Simulation summary

According to r²SCAN on HSE06 geometries, scandium substituting for gallium paired with a gallium-site vacancy in hexagonal GaN (charge 0, spin 3/2, about Cs symmetry, nucleus: Sc with 4 N at 1.99 to 2.11 Å, part of the defect, 4.63 Å from the atom with the most spin) (remark: not checked against measurements; the sign means little, as η is near 1) has a quadrupole coupling eQVzz/h of ⁴⁵Sc of 12.7 MHz.
According to r²SCAN on HSE06 geometries, scandium substituting for magnesium paired with a hydrogen interstitial in magnesium oxide (MgO) in Fm-3m (charge +1, spin 1/2, about C3v symmetry, nucleus: Sc with 1 H at 1.93 Å and 6 O at 2.11 to 2.13 Å, part of the defect, 1.93 Å from the atom with the most spin) (remark: not checked against measurements; this charge is never the stable one) has a quadrupole coupling eQVzz/h of ⁴⁵Sc of 4.90 MHz.